First-principles data

1. an SnS-type monolayer of PbGeS2 (Ge and S above, Pb and S below), relaxed from a polar start: DFT-PBEsol (remark: not checked against measurements) cation effective charge over the full polar displacement 4.4 e